Crystal & Space group & Functional & Result \\
\hline
VFeCoSn & F$\bar{4}$3m, cubic & r²SCAN & colour CIELAB (L*) 78; colour CIELAB (a*) 1; colour CIELAB (b*) -1; colour CIELAB (C*) 2 \\
CsRbZrF$_6$ & P$\bar{3}$1c, trigonal & r²SCAN & mean Bader charge (Cs) 0.95 e; mean Bader charge (Rb) 0.93 e; mean Bader charge (Zr) 2.86 e; mean Bader charge (F) -0.79 e \\
KLiTmF$_5$ & P2$_1$/c, monoclinic & r²SCAN & elastic constant (C44) 29.2 GPa; elastic constant (C55) 42.3 GPa; elastic constant (C66) 26.8 GPa; elastic constant (C15) 8.1 GPa; elastic constant (C25) 4.0 GPa; elastic constant (C35) 16.8 GPa \\
Ca$_5$AgZn$_2$ & I4/mcm, tetragonal & r²SCAN & electrons per atom (filled shells, Ag 4d) 9.9; band centre from the Fermi level (filled shells, Ag 4d) -4.87 eV; electrons per atom (filled shells, Zn 3d) 10; band centre from the Fermi level (filled shells, Zn 3d) -7.37 eV \\